PBEsol ΔSCF on r2SCAN geometries predicts that a gallium dopant on an aluminum site paired with a scandium dopant on an aluminum site in wurtzite AlN (P6_3mc) (charge 0, atom: Sc with 4 N at 2.04 to 2.07 Å, part of the defect) (remark: such values missed their lab check, which had only other elements) has a Sc 2p XPS chemical shift vs. Sc on the Al site (q = 0) of -0.03 eV. HSE06 ΔSCF on r2SCAN geometries gives F on O's site next to Sc on Hf's site in HfZrO4 (Pc) (polar orthorhombic phase, Hf and Zr in alternate (001) planes, charge 0, on the O site with 2 Hf at 2.04 to 2.13 Å and 1 Zr at 2.17 Å, atom: Sc with 6 O at 2.11 to 2.31 Å and 1 F at 2.15 Å, part of the defect) (remark: such values missed their lab check, which had only other elements) a Sc 2p XPS chemical shift vs. Sc on the Hf site (q = -1) of 0.39 eV.